Simulation summary

- Ir(111) (clean surface), C atom (in C2H6B; bonded to 3 H and B, and to Ir of the surface) of reacted BMe3 (split into C2H6B (on Ir) and CH3 (on Ir)), θ = 0.98 nm⁻²: r2SCAN on r2SCAN+rVV10 geometries (remark: other products may be lower) initial-state Bader charge of C (no core hole) -0.66 e, Q_Bader of C (final state, incl. core-hole charge) -1.36 e, ΔN_Bader of the adsorbate (core-hole state minus ground state, overestimates charge transfer) 0.63
- clean α-Al2O3(0001) slab, C atom (in C3H8N; bonded to 2 H, N and C) of the adsorbed product of the step Hf(NEtMe)4 → Hf(NEtMe)3* + NEtMe*, θ = 0.73 nm⁻²: r2SCAN on r2SCAN+rVV10 geometries (remark: the product may have lower forms) initial-state Bader charge of C (no core hole) 0.43 e, Q_Bader of C (final state, incl. core-hole charge) -0.71 e, ΔN_Bader of the adsorbate (core-hole state minus ground state, overestimates charge transfer) 0.11
- Mo(110) (clean surface), C atom (bonded to H, 2 C and Ru, and to Mo of the surface; C-C 1.52 to 1.53 Å, C-Ru 2.12 Å, C-surface Mo 2.29 Å; one of 2 alike) of intact adsorbed (benzene)(1,3-cyclohexadiene)ruthenium, θ = 0.89 nm⁻²: r2SCAN on r2SCAN+rVV10 geometries (remark: partly dissociated, with a bond stretched by over 18%) initial-state Bader charge of C (no core hole) -0.27 e, Q_Bader of C (final state, incl. core-hole charge) -1.06 e, ΔN_Bader of the adsorbate (core-hole state minus ground state, overestimates charge transfer) 0.77, initial-state ΔBE(C 1s) range across like atoms (max − min) 0.17 eV
- α-quartz SiO2 [P3221], C on Si's site next to Mg on Si's site, charge -2, atom: C with 4 O at 1.28 to 1.46 Å, part of the defect: r²SCAN ground-state partial charge on carbon from Bader analysis 2.25 e
- am-HfO2 with a surface OH concentration of 6.7 per nm², C atom (bonded to 3 H and N; one of 2 alike) of intact adsorbed 1,3-dimethylimidazol-2-ylidene, θ = 0.84 nm⁻²: r2SCAN on r2SCAN+rVV10 geometries (remark: one small patch, and a learned potential made the glass) initial-state Bader charge of C (no core hole) 0.31 e, Q_Bader of C (final state, incl. core-hole charge) -0.74 e, ΔN_Bader of the adsorbate (core-hole state minus ground state, overestimates charge transfer) 0.11, initial-state ΔBE(C 1s) range across like atoms (max − min) 0.05 eV
- bare Ru(0001), C atom (bonded to 2 N, and to 3 Ru of the surface) of intact adsorbed 1,3-dimethylimidazol-2-ylidene, coverage 0.99 per nm²: r2SCAN on r2SCAN+rVV10 geometries initial-state Bader charge of C (no core hole) 0.40 e, Q_Bader of C (final state, incl. core-hole charge) -0.36 e, ΔN_Bader of the adsorbate (core-hole state minus ground state, overestimates charge transfer) 1.01
- β-Si3N4 (0001) facet functionalized with NH2 at 6.0/nm² and NH at 6.0/nm², C atom (in C4H15HfN4; bonded to 3 H and N; one of 4 alike) of the adsorbed product of the step N-Hf(NMe2)3* + N2H4 → N-Hf(NMe2)2(NHNH2)* + HNMe2 (earlier: Hf(NMe2)4 binds at N-H and loses NMe2 as HNMe2), θ = 0.67 nm⁻²: r2SCAN on r2SCAN+rVV10 geometries (remark: the product may have lower forms) initial-state Bader charge of C (no core hole) 0.36 e, Q_Bader of C (final state, incl. core-hole charge) -0.76 e, ΔN_Bader of the adsorbate (core-hole state minus ground state, overestimates charge transfer) 0.11, initial-state ΔBE(C 1s) range across like atoms (max − min) 0.31 eV
- structurally distorted (100)-oriented cubic TaN with a bare surface, C atom (in C3H9Si; bonded to 3 H and Si; C-Si 1.92 Å) of reacted SiMe3(NHSiMe3) (split into C3H10NSi (on Ta) and C3H9Si (on Ta)), θ = 0.65 nm⁻²: r2SCAN on r2SCAN+rVV10 geometries (remark: the thin slab distorts; the surface is metastable, as it has a lower form; other products may be lower) initial-state Bader charge of C (no core hole) -0.65 e, Q_Bader of C (final state, incl. core-hole charge) -1.39 e, ΔN_Bader of the adsorbate (core-hole state minus ground state, overestimates charge transfer) 0.49
- (111)-oriented TiN with O on every N site of the next growth layer and H attached to one of every three such O atoms, C atom (in C7H18NSi, which has no bond to the surface; bonded to 2 H, N and C; one of 2 alike) of reacted trimethyl(pyrrolidino)silane (turned into C7H18NSi (with H from the slab, with no bond to the surface)), θ = 1.08 nm⁻²: r2SCAN on r2SCAN+rVV10 geometries (remark: an idealized termination; other products may be lower) initial-state Bader charge of C (no core hole) 0.26 e
- Si(111), with one OH on each top Si atom, C atom (in C3H9Si; bonded to 3 H and Si; one of 3 alike) of the adsorbed product of the step O-H* + SiMe3(NMe2) → O-SiMe3* + HNMe2, coverage 0.87 per nm²: r2SCAN on r2SCAN+rVV10 geometries (remark: an idealized termination; the product may have lower forms) initial-state Bader charge of C (no core hole) -0.76 e, Q_Bader of C (final state, incl. core-hole charge) -1.43 e, ΔN_Bader of the adsorbate (core-hole state minus ground state, overestimates charge transfer) 0.09, initial-state ΔBE(C 1s) range across like atoms (max − min) 0.33 eV
- am-InGaZnO4 with a surface OH concentration of 6.9 per nm², C atom (bonded to 2 O and C) of intact adsorbed acetic acid, θ = 0.86 nm⁻²: r2SCAN on r2SCAN+rVV10 geometries (remark: one small patch, and a learned potential made the glass; the surface is metastable, as it has a lower form) initial-state Bader charge of C (no core hole) 1.64 e
- 4H-SiC [P63mc], interstitial Cu, 4H polytype, charge +1, atom: C with 4 Si at 1.85 to 1.99 Å and 1 Cu at 1.96 Å, 2.0 Å from the defect: r²SCAN ground-state partial charge on carbon from Bader analysis -2.63 e, change in C Bader charge relative to the perfect crystal 0.14 e
- Cu(111) (clean surface), C atom (bonded to 3 F, and to Cu of the surface) of intact adsorbed CF3, θ = 1.14 nm⁻²: r2SCAN on r2SCAN+rVV10 geometries initial-state Bader charge of C (no core hole) 1.57 e, Q_Bader of C (final state, incl. core-hole charge) 0.87 e, ΔN_Bader of the adsorbate (core-hole state minus ground state, overestimates charge transfer) 0.58
- hydroxylated wurtzite ZnO(0001) surface with 5.6 OH per nm² in bridge sites, C atom (in C2H6GaO; bonded to 3 H and C) of the adsorbed product of the step O-GaEt2* + H2O → O-GaEt(OH)* + C2H6 (earlier: GaEt3 binds at O-H and loses Et as C2H6), θ = 0.92 nm⁻²: r2SCAN on r2SCAN+rVV10 geometries (remark: the slab has an unscreened polarization field; the product may have lower forms) initial-state Bader charge of C (no core hole) 0.03 e, Q_Bader of C (final state, incl. core-hole charge) -1.10 e, ΔN_Bader of the adsorbate (core-hole state minus ground state, overestimates charge transfer) 0.15
- RuAl [No. 221], one C atom captured by the Ru monovacancy, C coordinated by 2 Al and 3 Ru: r²SCAN partial charge on carbon from Bader analysis -1.46 e, C Bader volume 11.1 Å^3
- W(110) (clean surface), C atom (bonded to H and 2 C) of intact adsorbed RuCp2, θ = 0.88 nm⁻²: r2SCAN on r2SCAN+rVV10 geometries (remark: partly dissociated, with a bond stretched by over 18%) initial-state Bader charge of C (no core hole) -0.19 e, Q_Bader of C (final state, incl. core-hole charge) -1.21 e, ΔN_Bader of the adsorbate (core-hole state minus ground state, overestimates charge transfer) 0.83